When PbHfSe3 in Pnma, No. 62 is calculated with DFT-HSE06, the calculated least direct gap is 1.57 eV.
We ran DFT-r2SCAN on LiRhIrSi2 in P4/nmm, No. 129 and found that its volume is 15.6 Å³/atom.
We ran r²SCAN+rVV10 on stannite CuZn2GaSe4 in I-42m and found that its net moment is 0.00 μB/atom.
We ran DFT-r2SCAN on the (201) face of AcPt2Si2 in C2/m, No. 12 and found that its surface energy is 1.19 J/m2.
When PrZn3P3 in P63/mmc, No. 194 is calculated with DFT-r2SCAN, the flatness of the equilibrium shape is 1.
When a Σ3(112) boundary of Nb containing two B solutes is calculated with VASP (PBEsol), the boundary energy is -0.348 J/m², the segregation energy is -0.496 eV per solute and the embrittling potency is 0.216 eV per solute.
We ran r²SCAN+rVV10 on Li2PtPb in F-43m, No. 216 and found that its volume is 16.6 Å³/atom.
We ran DFT-HSE06 on LiAlTe2 in I-42d and found that its calculated band gap is 3.13 eV.
We ran VASP (PBEsol, Makov-Payne) on fourfold vacancy beside Y in polar HfO2 at Δμ(O) = −4.15 eV (remark: Fermi level 2 eV below the conduction edge) and found that its formation energy is 1.69 eV.
We ran DFT-r2SCAN on the (110) face of RhBe in Pm-3m, No. 221 and found that its surface energy is 2.43 J/m2.
When Be-doped BAs (10^19.67 cm⁻³) grown at 875 °C with an anion share of 0.6 is calculated with VASP (PBEsol) (remark: an upper limit), the log10 of the compensating charge per cm³ is 12.
We ran DFT-HSE06 on LaYSe3 in Pnma, No. 62 and found that its calculated least direct gap is 2.35 eV.